First-principles data

Q: What does ωB97M-V/SMD//B3LYP-D4 give for the second transition state in the aqueous oxidation of the In-As bond of In(OH)2(H2O)-AsH2 (a cluster model of InAs) by Cl2 (3 further explicit waters, etchant at 1 mol/L, multistep oxidation; at this point: In-As breaks and 3 H transfers)?
A: The In-As Wiberg bond order (bond to the leaving group) is 0.08, the intrinsic atomic orbital charge on the central In is 1.45 e and the intrinsic atomic orbital charge on the leaving As is 0.47 e.

Q: What does r2SCAN+rVV10 give for a single Mo adatom on suspended single-layer 1H-MoS2 containing one S vacancy in its upper face, at 4% biaxial tension (adsorbed from above, 80-atom sheet supercell)?
A: The highest filled level relative to the vacuum (on the atom's side) is -5.65 eV and the lowest empty level relative to the vacuum (on the atom's side) is -5.07 eV.

Q: What does DFT-LDA give for zinc blende AlN with Ca on 4.17% of the cation sites and Zr on 4.17% of the cation sites (stress-free, one quasi-random Al44Ca2Zr2N48 cell) (remark: not checked against measurements)?
A: The energy relative to the wurtzite phase is 69.2 meV per formula unit.

Q: What does HSE06 on r2SCAN geometries give for an O atom (bonded to 1 In and 2 Ga; 2.89 Å from the defect) at interstitial H (charge -1; as H on metal; nearest metals In at 1.9 Å, In at 2.0 Å, Ga at 3.2 Å, Ga at 3.3 Å and Ga at 3.4 Å) in amorphous InGaZnO4 (remark: such values missed their lab check; a learned potential made the glass; usually not the lowest form at this charge; includes a lasting rearrangement of the glass)?
A: The quadrupole coupling C_Q of ¹⁷O is 5.69 MHz.

Q: What does HSE06 on r2SCAN+rVV10 geometries give for layer-ordered Zr-doped m-HfO2 (P21/c, 75% of cations, consecutive cation planes filled in turn normal to the polar phase's a direction) (variable-cell relaxation to zero stress, Zr24Hf8O64 supercell) (remark: not checked against measurements)?
A: The energy relative to the polar Pca21 phase is -63.8 meV per formula unit.

Task: estimate the r²SCAN result for boron-doped wurtzite AlN (2.08% of cation sites) (zero stress, one Al47BN48 special quasirandom structure (SQS)) (remark: the same calculation in r2SCAN+rVV10 missed its lab check).
Answer: optical permittivity perpendicular to c 4.20 and optical permittivity along c 4.38

Task: estimate the optB88-vdW//rev-vdW-DF2 result for c-[CH(Si)CHCHCHCH] adsorbed on NbSi2(10-12) with Si termination (remark: the same calculation in rev-vdW-DF2 missed its lab check).
Answer: formation energy (against SiH4(g), CH4(g) and H2(g)) 4.69 eV

Task: estimate the ωB97M-V/C-PCM//B3LYP-D4 result for the aqueous cleavage of the Ge-Ge bond of Ge(GeH3)(OH)2-GeH3 (a cluster model of germanium) by HF with HCl (3 further explicit waters, etchant at 1 mol/L, its parts already together, an alternative to the lowest path found, associative path) (remark: this method missed its lab check; ωB97M-V's barriers for Ge and SiGe are far above those from measured etch rates).
Answer: Gibbs energy barrier at 25 °C (largest rise from the reactants or any minimum reached first) 152.6 kJ/mol